Computed values

We ran r2SCAN on Au4La3Si4 (space group Immm, No. 71) and found that its Si 3p electron count per atom (filled states) is 3.1 and its silicon 3p band centre (filled states only, Fermi level at zero) is -3.05 eV.
When Ga5ZnAg (space group C2/c, No. 15) is calculated with r2SCAN, the Ag 4d electron count per atom (filled states) is 9.6, the silver 4d band centre (filled states only, Fermi level at zero) is -5.85 eV, the Zn 3d electron count per atom (filled states) is 9.9, the zinc 3d band centre (filled states only, Fermi level at zero) is -7.75 eV, the Ga 4s electron count per atom (filled states) is 1.3 and the gallium 4s band centre (filled states only, Fermi level at zero) is -5.69 eV.
When CdCaBaCl6 (space group P-31c, No. 163) is calculated with r2SCAN+rVV10, the Ba 5p electron count per atom (filled states) is 6.0, the mean energy of the filled barium 5p states measured from the valence band edge is -10.37 eV, the Cd 4d electron count per atom (filled states) is 10, the mean energy of the filled cadmium 4d states measured from the valence band edge is -6.09 eV, the Cl 3p electron count per atom (filled states) is 5.8 and the mean energy of the filled chlorine 3p states measured from the valence band edge is -0.94 eV.
We ran r2SCAN on Li3CoH6 (space group C2/m) and found that its Co 3d electron count per atom (filled states) is 8.0, its mean energy of the filled cobalt 3d states measured from the valence band edge is -0.68 eV, its H 1s electron count per atom (filled states) is 1.4 and its mean energy of the filled hydrogen 1s states measured from the valence band edge is -2.95 eV.
When L21 InCu2Tm is calculated with r2SCAN, the Tm 5d electron count per atom (filled states) is 2.5, the thulium 5d band centre (filled states only, Fermi level at zero) is -2.47 eV, the Cu 3d electron count per atom (filled states) is 9.7, the copper 3d band centre (filled states only, Fermi level at zero) is -3.17 eV, the In 5s electron count per atom (filled states) is 1.1 and the indium 5s band centre (filled states only, Fermi level at zero) is -6.29 eV.
When MnCuP2Se6 (space group C2, No. 5) is calculated with r2SCAN+rVV10, the Cu 3d electron count per atom (filled states) is 9.7, the copper 3d band centre (filled states only, Fermi level at zero) is -2.36 eV, the Mn 3d electron count per atom (filled states) is 5.3, the manganese 3d band centre (filled states only, Fermi level at zero) is -3.30 eV, the P 3p electron count per atom (filled states) is 3.0 and the Se 4p electron count per atom (filled states) is 4.5.
When Bi3TeSe6 (space group P21/m) is calculated with r2SCAN+rVV10, the Se 4p electron count per atom (filled states) is 4.5 and the selenium 4p band centre (filled states only, Fermi level at zero) is -3.06 eV.
We ran r2SCAN on CrZnN2 (space group Pna21, No. 33) and found that its Zn 3d electron count per atom (filled states) is 9.9, its zinc 3d band centre (filled states only, Fermi level at zero) is -7.00 eV, its Cr 3d electron count per atom (filled states) is 4.3, its chromium 3d band centre (filled states only, Fermi level at zero) is -3.52 eV, its N 2p electron count per atom (filled states) is 4.4 and its nitrogen 2p band centre (filled states only, Fermi level at zero) is -4.39 eV.